compound; system; method; remark; longest intra-adsorbate C-O bond length [Å]
MoHCp(CO)3 adsorbed on Mo(110) precovered with 11.4 O per nm²; slab area 1.75 × 10⁻¹⁴ cm² per cell; rev-vdW-DF2; "a bond is so stretched that an adsorbate may be little more than its pieces; it may split as it lands; the layer has a lower arrangement that the search missed"; 1.35